- TaVO5 (tantalum vanadium oxide) [No. 85], W_Ta center, 1 out of 4: r²SCANh calculated energy of the lowest unoccupied state relative to the highest occupied state 0.000 eV